{"compound": "ErOsB2", "space_group": "Pnma", "method": "r2SCAN", "worst-axis resistivity scaling figure of merit ρ0 × λ [×10⁻¹⁶ Ω m²]": 36.5}
{"compound": "HfCo2Au", "space_group": "P4/mmm, tetragonal", "method": "r2SCAN", "shortest Co–Au distance [Å]": 2.68, "shortest Hf–Co distance [Å]": 2.68}
{"compound": "NaHg2O2Cl", "space_group": "P6222, hexagonal", "method": "r2SCAN", "mean atomic volume [Å³ per atom]": 19.8}
{"compound": "CaYZn2", "space_group": "Fm-3m", "method": "r2SCAN", "Y 4d orbital occupancy per atom": 2.7, "centre of gravity of the occupied Y 4d states with respect to the Fermi energy [eV]": -1.56, "Zn 3d orbital occupancy per atom": 10, "centre of gravity of the occupied Zn 3d states with respect to the Fermi energy [eV]": -7.17}